| crystal | space group | system | method | volume [Å³ per atom] |
|---|---|---|---|---|
| Au5Al | No. 123 | (001)-plane biaxial strain: -0.8% | MS0 | 16.4 |